Task: estimate the HSE06+D3 result for a sheet of HfZrS2Se2 [Cm] (2 layers) (remark: doubtful).
Answer: conduction band minimum below the vacuum level 5.0 eV

Task: estimate the HSE06+D3(BJ) result for an isolated sheet of Pt3Ti2S5Se5 [Cm] (2 monolayers) (remark: doubtful: this k-mesh is coarse for a metal).
Answer: conduction band minimum below the vacuum level 5.4 eV

Task: estimate the LDA result for a neutral Ga vacancy (site 3 of 6) in InGa6Sb7 [P1] (28-atom cell).
Answer: calculated E_LUMO − E_HOMO 0.000 eV

Q: What does GGA-PBEsol give for the (10-10) surface plane of Pt3Co [R-3m] (thickness t = 7.8 Å)?
A: The magnetic moment per atom is 0.7 μB/atom.

Task: estimate the r²SCAN+D4 result for the (11-20) surface of MgHg3SeTe3 [R3m] (4.5 Å film) (remark: doubtful: it includes the strain energy of another functional's geometry).
Answer: surface energy σ 0.2 J m⁻²

Q: What does HSE06 give for PtRu6 [C2/m]?
A: The density of states within about 0.2 eV of the Fermi energy is 0.747 states/eV per atom.

Q: What does evGW0@r²SCAN give for the (10-10) surface plane of RhKSe2 [P-3m1] (thickness t = 6.6 Å)?
A: The calculated VBM–CBM gap is 1.6 eV.

Task: estimate the HSE06+D3(BJ) result for Sn2HfS4Se2 [C2/m].
Answer: calculated Eg^dir 1.494 eV